Calculated properties

We ran RPBE on the (10-10) surface of hexagonal Pb3Hf5B in P63/mcm, no. 193 (remark: on (10−10), with the saddle 0.01 eV below the gas) and found that its activation barrier E_a for dissociating gaseous H2O on the surface, calculated with the RPBE functional is 0.00 eV.
We ran r2SCAN+rVV10 on monoclinic La2CaTe4 in P2/m, no. 10 and found that its magnetic moment per atom is 0.0 μB/atom.
When Tb4Ru3Cu in P4/mmm is calculated with r²SCAN (remark: 4f moments left out), the magnetic moment per atom is 0.0 μB/atom.
When Ca2Zn6Ge3 in P-62m is calculated with r²SCAN, the density is 5.59 g/cc, the E_hull (compound itself excluded from the hull) is -7 meV per atom, the atomization energy per atom is 2.61 eV/atom and the density of states at the Fermi level is 0.18 per eV per atom.
When rhombohedral Pr2N in R-3m, no. 166 is calculated with r²SCAN, the formation energy is -1.0 eV/atom.
When the (20-23) surface of hexagonal K2Cs in P63/mmc, no. 194 is calculated with r2SCAN+rVV10 (remark: perhaps lowered by a distortion), the γ_surf is 0.1 J/m².
When a neutral vacant Pd site (Va(Pd)) in tetragonal BePd2Ti in P4/mmm, no. 123 is calculated with r²SCAN, the net moment change per monovacancy (ΔM_vac) is 0.45 μB.
When orthorhombic AgSrAsO4 in Pnma, no. 62 is calculated with HSE, the formation energy is -1.7 eV/atom.